Computed values

formula & space group & system & method & remark & CQ(³⁵Cl) [MHz] & Voronoi spin population of the atom [electrons] \\
\hline
alpha-aluminium oxide & R-3c & yttrium–chlorine defect pair (Y_Al–Cl_O), charge 0, spin 1/2, about C1 symmetry, nucleus: Cl with 3 Al at 2.12 to 2.24 Å and 1 Y at 2.44 Å, part of the defect, 2.44 Å from the atom with the most spin & PBEsol on HSE06 geometries & this charge is never the stable one & 16.2 & 0.048 \\